Computed values

Crystal; Space group; System; Functional; Remark; Result
(110)-oriented MgSc3Ni2 surface; P4/mmm; 6.7 Å thick film; r2SCAN meta-GGA; -; surface formation energy 1.26 J/m²
HfPd6Zn5; Cmmm; -; GGA-PBEsol; -; enthalpy of formation -0.61 eV atom⁻¹
MgYScAl; F-43m; neutral missing magnesium atom, 32 atoms/cell; GGA-PBEsol; -; density of states N(E) averaged over approximately EF ± 0.4 eV 0.724 states/eV per atom
(11-20)-oriented ordered In0.5Ga1.5NAs surface; P3m1; 3.6 Å thick film; HSE03; -; IP 5.75 eV
ZrIrSn; Pnma; -; DFT-LDA; -; density of states N(E) averaged over approximately EF ± 0.4 eV 0.519 states/eV per atom
(110)-oriented Cs2ScAgF6 surface; Fm-3m; 12.6 Å thick film; GAM; doubtful: it includes the strain energy of another functional's geometry; surface formation energy 0.33 J/m²
Ti2NiPtGe2; P-4m2; -; HSE06 hybrid DFT; -; "density 8.525 g cm⁻³; ⟨dNN⟩ 2.469 Å; mean bond length at the Pt site for 8-fold coordination 2.550 Å; mean bond length at the Ni site for 8-fold coordination 2.455 Å"
PdSe6Cl2; P21/c; P substituting for Se (site 1 of 3), 1 in 24; r2SCAN+rVV10; -; "net μ_spin per cell 1 Bohr magnetons; maximum atom-resolved spin moment 0.382 Bohr magnetons"
MgV2O4; I41/amd; ruthenium replacing vanadium, 1 of 8 replaced; HSE06 hybrid DFT; -; "density of states N(E) averaged over approximately EF ± 0.4 eV 0.001 states/eV per atom; net μ_spin per cell 1 Bohr magnetons; maximum atom-resolved spin moment 1.648 Bohr magnetons"
As3Se4; R-3m; sheet, layer number N = 1; HSE06+D3(BJ); -; calculated Eg 0.00 eV
CsNbP2O8; C2/m; nitrogen replacing oxygen (site 1 of 3), 1 of 24 replaced; HSE06 hybrid DFT; doubtful; calculated maximum gap around the Fermi energy 2.084 eV
(0001)-oriented Co2AuSn4 surface; R-3m; 9.0 Å thick film; MACE-MPA-0 (machine-learned potential); -; surface formation energy 0.96 J/m²
BaBF5; Pmn21; germanium replacing boron, 1 of 4 replaced; evGW@r2SCAN; -; calculated electronic gap between occupied and empty levels 5.933 eV
NbIr; P4/mmm; Cd substituting for Nb, 1 in 16; optPBE-vdW; -; substitution energy E_sub 1.62 eV
(110)-oriented Ba4Mg5La surface; P4/mmm; 11.8 Å thick film; r2SCAN+SOC; doubtful: it includes the strain energy of another functional's geometry; surface formation energy 0.48 J/m²
24R-carborundum; -; palladium replacing silicon (site 6 of 8), 12.5% Pd doping; optB88-vdW; -; calculated electronic gap between occupied and empty levels 0.000 eV
SrCaAu2Sn2; P-3m1; -; PET-OMat-S (machine-learned potential); without LO-TO splitting; highest phonon wavenumber at q = 0 (without LO–TO splitting) 193 1/cm
ordered SrCuSi1.75Ge0.25; Cm; -; r2SCAN meta-GGA; doubtful: this method may have relaxed the cell to another structure than the given one; E_mix (ref. SrCuSi2 and SrCuGe2, both Cmcm) -1.286 meV atom⁻¹
Zr4MoC4; I4/m; -; MACE-MPA-0 (machine-learned potential); -; "shear modulus (VRH average) 135.7 GPa; Young's modulus (Voigt–Reuss–Hill average) 339.1 GPa; elastic tensor component C11 399.7 GPa; elastic tensor component C12 141.1 GPa; elastic tensor component C13 122.9 GPa; elastic tensor component C33 455.4 GPa"
ordered MoS1.75Te0.25; P3m1; neutral missing sulfur atom (site 6 of 7), 36 atoms/cell; r2SCAN+D3(BJ); -; "mean outward NN displacement Δr around the defect 0.000 Å; maximum atomic displacement in the host lattice 0.105 Å"
V3Rh5; Amm2; -; HSE06 hybrid DFT; doubtful: a missing or small moment may come from starting with too little spin, or none; density of states N(E) averaged over approximately EF ± 0.4 eV 0.698 states/eV per atom
Au3Cu2; I4/mmm; lithium replacing copper, 1 of 10 replaced; DFT-LDA; -; density of states N(E) averaged over approximately EF ± 0.4 eV 0.242 states/eV per atom
LaRuGe3; I4mm; -; HISS; -; density of states N(E) averaged over approximately EF ± 0.4 eV 0.285 states/eV per atom
Ti3Rh6Fe2Co; C2/m; -; GGA-PBEsol; -; "density of states N(E) averaged over approximately EF ± 0.4 eV 1.064 states/eV per atom; spin polarization ratio near the Fermi energy -16.21 %; shear modulus (VRH average) 111.0 GPa; Young's modulus (Voigt–Reuss–Hill average) 286.1 GPa; largest normal-mode wavenumber at the simulation cell's Brillouin-zone center 269.8 1/cm; maximum atom-resolved spin moment 2.240 Bohr magnetons"